{"compound": "amorphous Al2O3 with 7.2 OH per nm²", "system": "reaction [C7H5O2]* + MoCl5 → Cl* + [C7H5O2]MoCl4* at a full inhibitor layer of benzoic acid (bound by PhCOOH + OH* → C7H5O2* + H2O; 4.5 per nm²), less one molecule per cell,, 1.11 nm² cell", "method": "r²SCAN+rVV10", "remark": "not checked against measurements; from a constrained structure, not a true saddle; one patch of a glass that a learned potential made; the slab has a lower form", "transition-state energy (relative to the separated reactants) [eV]": 1.38, "activation barrier (from the adsorbed state) [eV]": 2.14}